With PBEsol, we obtain for monoclinic Hg3ZnMg2Sr2Si4 (space group Cm) (same cell size and shape as Sr2Mg2ZnCu3Si4) a computed band gap of 0.00 eV.